[ωB97X-D3(BJ)] gaseous GaMe(iPr), name: isopropyl(methyl)gallium: ZPVE = 3.491 eV
[ωB97X-D3(BJ)] gaseous GaCl(OH)⁻, singlet, anion of: chloro(hydroxo)gallium: ZPVE = 0.373 eV
[ωB97X-D3(BJ)] gaseous Zn(allyl)Me, name: (allyl)(methyl)zinc: ZPVE = 2.863 eV
[ωB97X-D3(BJ)] gaseous In(NH2)2, name: diamidoindium: ZPVE = 1.337 eV, harmonic frequency of the softest vibrational mode = 126 cm-1, highest harmonic frequency ω_max = 3643 cm-1
[ωB97X-D3(BJ)] gaseous WO2(NH2)2⁻, doublet, anion of: diamidodioxotungsten: ZPVE = 1.515 eV
[ωB97X-D3(BJ)] gaseous HOI⁻, doublet, anion of: hypoiodous acid: ZPVE = 0.290 eV
[ωB97X-D3(BJ)] gaseous LaO⁺, singlet, cation of: lanthanum monoxide: ZPVE = 0.056 eV, harmonic wavenumber (ωe) = 904 cm-1
[ωB97X-D3(BJ)] gaseous Te(iPr), name: isopropyltellurium (remark: a structure keeps a stray imaginary mode): ZPVE = 2.538 eV
[ωB97X-D3(BJ)] gaseous SiClBrI2⁻, doublet, anion of: bromochlorodiiodosilane: ZPVE = 0.111 eV, harmonic frequency of the softest vibrational mode = 48 cm-1, highest harmonic frequency ω_max = 490 cm-1
[ωB97X-D3(BJ)] gaseous SiH(NHMe), name: hydrido(methylamido)silicon: ZPVE = 1.708 eV, harmonic frequency of the softest vibrational mode = 195 cm-1, highest harmonic frequency ω_max = 3623 cm-1
[ωB97X-D3(BJ)] gaseous HBr, name: hydrogen bromide: ZPVE = 0.168 eV, harmonic wavenumber (ωe) = 2706 cm-1
[ωB97X-D3(BJ)] gaseous HfH(NMe2)⁻, doublet, anion of: (dimethylamido)hydridohafnium: ZPVE = 2.300 eV
[ωB97X-D3(BJ)] gaseous GeCl2Br2, name: dibromodichlorogermane: ZPVE = 0.137 eV, harmonic frequency of the softest vibrational mode = 92 cm-1, highest harmonic frequency ω_max = 472 cm-1
[ωB97X-D3(BJ)] gaseous Te(SH)2, name: bis(sulfanyl)tellurium: ZPVE = 0.535 eV, harmonic frequency of the softest vibrational mode = 137 cm-1, highest harmonic frequency ω_max = 2746 cm-1
[ωB97X-D3(BJ)] gaseous HfCl3(NiPr2)⁻, doublet, anion of: trichloro(diisopropylamido)hafnium: ZPVE = 5.376 eV
[ωB97X-D3(BJ)] gaseous SiCl2(OMe2)⁺, doublet, cation of: dichloro(dimethyl ether)silicon: ZPVE = 2.366 eV